PBEsol ΔSCF on r²SCAN geometries gives the vacancy–aluminum complex (V_O–Al_Ti) in tetragonal strontium titanate in I4/mcm (charge +1, on the O site with 2 Ti at 1.96 Å and 4 Sr at 2.76 Å, atom: Ti with 5 O at 1.78 to 1.93 Å, 2.1 Å from the defect) (remark: such values missed their lab check, which had only other elements) a Ti 2p core-level binding energy shift from the defect-free crystal of -0.28 eV.
r²SCAN ΔSCF predicts that the titanium–carbon complex (Ti_Si–C_Si) in 4H-silicon carbide (4H polytype, charge 0, on the Si site with 4 C at 1.88 to 1.89 Å, atom: Ti with 4 C at 1.99 to 2.04 Å, part of the defect) (remark: such values missed their lab check, which had only other elements) has a Ti 2p XPS chemical shift vs. Ti on the Si site (q = 0) of -0.05 eV, an initial-state term of ΔEB(Ti 2p) (reference: Ti on the Si site, defect charge 0) of -0.02 eV and a final-state contribution to the Ti 2p core-level shift relative to Ti on the Si site in charge state 0 of -0.03 eV.
HSE06 ΔSCF on r²SCAN geometries gives Ti on Hf's site next to interstitial H in HfSiO4 in I41/amd (charge +1, atom: Ti with 8 O at 1.91 to 2.33 Å, part of the defect) (remark: such values missed their lab check, which had only other elements) a Ti 2p XPS chemical shift vs. Ti on the Hf site (q = 0) of 0.36 eV.
LAK ΔSCF on r²SCAN geometries predicts that a Ti atom (bonded to 2 N at 2.07 Å, 3 O at 2.07 to 2.29 Å and 1 F at 2.22 Å; bonded to the added F; in the electrode's outer plane that the polarization points towards) at F on N's site (1.0 Å into the electrode from the electrode's outer plane that the polarization points towards) in a stack of orthorhombic Hf0.5Zr0.5O2 sandwiched between two TiN(111) electrodes with 5.6 extra O/nm² (remark: atoms' shifts narrowly missed their lab check; one small model of the interface; the oxide has a head-to-head domain wall) has a Ti 2p core-level shift (CLS) referenced to the same atom in the defect-free cell of -0.36 eV.